Simulation summary

## TaN (tantalum(III) nitride) in P-6m2, decohesion at a (10-10) layer of phosphorus atoms substituting for nitrogen, WC-type, P at 2.95 atoms/nm² (1 per 4 primitive cells of the plane), neutral cell, cleavage between planes 1.70 Å apart, N outermost on one fracture face and Ta on the other
DFT (r2SCAN) results
remark: not checked against measurements; r2SCAN probably overstates the clean faces' magnetism; the guest affects this cut only indirectly
change in the rigid work of separation per P atom (from the pure crystal's): -1.00 eV
peak traction (in rigid separation): 59.6 GPa
relative change in the peak traction (from the pure crystal's): -5.3 %